First-principles data

According to r2SCAN on r2SCAN+rVV10 geometries, a surface W atom (bonded to 10 W, and to 2 F of the adsorbate; 0.1 Å above the adsorbate-free surface's top heavy atom; one of 2 alike) beside reacted SF4 (split into S (on W) and 4 × F (on W)) on bare W(110) (coverage 0.88 per nm²) (remark: other products may be lower) has a Bader charge on W in the ground state of 0.32 e, a final-state partial charge on W from Bader analysis, including the charge of the core hole of -0.19 e and a range of initial-state W 4f7/2 core-level shifts among like atoms (max − min) of 0.15 eV.